Simulation summary

Formula, System, Method, "avg. Ga bond length, mid-domain [Å]", "avg. Ga bond length, DW region [Å]", Mean bond length l_av of Ga at the top of the barrier to domain-wall motion [Å]
180° polarization domain wall on (314̄0) in wurtzite-structure GaN, "an IDB* with a kink every 3½ cells, whose step moves those kinks, at +5% biaxial strain across the polar axis", r2SCAN+rVV10, 1.995, 1.994, 1.999